Compound & Symmetry & Method & Remark & Energy relative to the composition-weighted average of TiNb11 and TaNb11 in their Cmmm forms [meV atom⁻¹] \\
\hline
TaTiNb22 & C2/m & HSE & doubtful: it includes the strain energy of another functional's geometry & -0.647 \\